DD-r2SCAN run on beta-Si3N4 (P63/m, no. 176), Sn substitutional on Si, total spin moment of 0 μB in the 0 charge state and 1 μB in the -1 charge state (remark: one charge is never the lowest (negative U)) finished: mass-weighted displacement ΔQ between charge states 0 and -1 = 4.68 amu^½ Å, maximum atomic displacement between charge states 0 and -1 = 0.36 Å
DD-r2SCAN run on monoclinic ZrO2, Li substitutional on Zr, total spin moment of 1 μB in the 0 charge state and 0 μB in the -1 charge state finished: mass-weighted displacement ΔQ between charge states 0 and -1 = 3.00 amu^½ Å, maximum atomic displacement between charge states 0 and -1 = 0.32 Å
r²SCAN run on HfO2 (Pca21), interstitial H, net spin 1 μB at charge 0 and 0 μB at charge -1, in a metastable form at charge 0 (remark: one charge is never the lowest (negative U)) finished: mass-weighted displacement ΔQ between charge states 0 and -1 = 4.62 amu^½ Å, maximum atomic displacement between charge states 0 and -1 = 0.46 Å
DD-r2SCAN run on InGaZnO4 (P2/m, no. 10), P substitutional on O, cation-ordered structure, O site coordinated by 3 In + 1 Zn, average distance 2.12 Å, total magnetic moment 0 μB for q = +7 and 1 μB for q = +6, metastable configuration for q = +7 (remark: it has rearranged away from the named sites; one charge is never the lowest (negative U); an unsure charge correction) finished: mass-weighted displacement ΔQ between charge states +7 and +6 = 9.99 amu^½ Å, maximum atomic displacement between charge states +7 and +6 = 0.68 Å
DD-r2SCAN run on wurtzite GaN (P63mc), Si on Ga's site next to a vacancy of N, net spin 0 μB at charge +2 and 1 μB at charge +1 (remark: the pair isn't bound at some charges) finished: mass-weighted displacement ΔQ between charge states +2 and +1 = 2.52 amu^½ Å, maximum atomic displacement between charge states +2 and +1 = 0.14 Å
r²SCAN run on diamond cubic Si (Fd-3m, no. 227), lattice vacancy complexed with substitutional Al, total spin moment of 1 μB in the 0 charge state and 2 μB in the -1 charge state (remark: the spin is unsure) finished: mass-weighted displacement ΔQ between charge states 0 and -1 = 0.46 amu^½ Å, maximum atomic displacement between charge states 0 and -1 = 0.03 Å
DD-r2SCAN run on sapphire (Al2O3), Ru substitutional on Al, total spin moment of 2 μB in the +1 charge state and 1 μB in the 0 charge state finished: mass-weighted displacement ΔQ between charge states +1 and 0 = 0.95 amu^½ Å, maximum atomic displacement between charge states +1 and 0 = 0.10 Å
r²SCAN run on quartz (SiO2) (P3221, no. 154), Ag interstitial, total spin moment of 0 μB in the +1 charge state and 1 μB in the 0 charge state (remark: one charge is never the lowest (negative U)) finished: mass-weighted displacement ΔQ between charge states +1 and 0 = 11.86 amu^½ Å, maximum atomic displacement between charge states +1 and 0 = 0.97 Å